Calculated properties

Q: What does DFT-HSE06 give for HgMg2ZnSeTe3 (space group Amm2)?
A: The ΔE_f is -0.77 eV/atom.

Task: estimate the DD-PBE0 result for AlTaO4 (aluminum tantalum oxide) (space group C2/m).
Answer: calculated E_g (direct) 7.054 eV